DFT results

LiSc(IO₃)₄ (P1̄) by r2SCAN+SOC -> valence-band spin-splitting energy 0.00 meV, VB spin-splitting coefficient α 0.00 eV Å, spin splitting ΔCB 0.00 meV, spin-splitting strength α in the conduction band 0.00 eV Å
C₂₈H₂₂N₂O₁₈Sm₂ (P1̄) by r2SCAN+rVV10 -> K/G 2.17, longitudinal acoustic velocity 4.69 km/s, transverse speed of sound 2.51 km/s, Debye velocity 2.80 km/s, Debye temperature θD 392 K, minimal lattice thermal conductivity (k_min) 1.2 W/(m K)
Th₄Pt₃Au (Imm2) by r2SCAN -> worst-axis ρ0λ 18.9 ×10⁻¹⁶ Ω m²
K3Hg2Cl7 (I4/mmm) by r2SCAN+rVV10 -> closest Hg–Cl contact distance 2.54 Å, closest K–Cl contact distance 3.05 Å
Ca₅PtAu₂ (Pbam) by r2SCAN -> Ca 3d PDOS at EF (states/eV/Ca atom) 0.39, Pt 5d PDOS at EF (states/eV/Pt atom) 0.055, Au 5d PDOS at EF (states/eV/Au atom) 0.030
PbVO₂(SeO₃)F (Pbca) by r2SCAN -> energy separation ΔE to the next valence band 0.00 eV
Hf₂ZrNi₂Rh₂As₄ (Pm) by r2SCAN -> elastic tensor component C44 74.5 GPa, elastic tensor component C55 59.8 GPa, elastic tensor component C66 74.8 GPa, elastic tensor component C15 -13.2 GPa, elastic tensor component C25 1.4 GPa, elastic tensor component C35 -16.9 GPa
Ti₂V₂N₃ (C2/m) by HSE06 -> max. abs. magnetic moment per V atom (within atomic spheres) 0.62 μ_B, max. abs. magnetic moment per Ti atom (within atomic spheres) 0.16 μ_B
Ag4Te2SeS5 (Amm2) by r2SCAN+rVV10 -> band center ε_4p − EF of occupied Se states -2.90 eV, number of 3p electrons per sulfur atom in filled states 4.6, band center ε_3p − EF of occupied S states -3.53 eV
Rb₂PbCuF₆ (I4/m) by r2SCAN+U -> closest Cu–F contact distance 1.93 Å, closest Pb–F contact distance 2.39 Å, closest Rb–F contact distance 2.93 Å
Sr5Al2Si2N8 (Pbcn) by r2SCAN -> calculated smallest direct band-gap energy Eg,dir 3.01 eV
TiNbGe (P4/nmm) by r2SCAN -> elastic tensor component C11 218 GPa, elastic tensor component C12 151 GPa, elastic tensor component C13 99.9 GPa, elastic tensor component C33 326 GPa, elastic tensor component C44 64.2 GPa, elastic tensor component C66 140 GPa
NiPtSb₄ (P2/m) by r2SCAN -> formation enthalpy -0.35 eV atom⁻¹
tribarium tungstate (P2₁/c) by r2SCAN shifted to the HSE06 gap -> n(0) 2.03, clamped-ion dielectric permittivity ε(∞) 4.13, refractive index at 589 nm 2.08, birefringence Δn at long wavelengths 0.016, birefringence at 589 nm 0.017, Abbe number Vd 27
CaY₂Pt₃ (P4/mmm) by r2SCAN -> CIELAB lightness L* 80, a* (CIELAB colour) 2, CIELAB b* (+ yellow, − blue) 16, chroma (C*ab) 16
CuMnNp₂O₈ (P1̄) by r2SCAN+U -> number of 5f electrons per neptunium atom in filled states 3.6, centre of gravity of the occupied Np 5f states with respect to the top of the valence band -1.85 eV, number of 2p electrons per oxygen atom in filled states 4.7, centre of gravity of the occupied O 2p states with respect to the top of the valence band -3.26 eV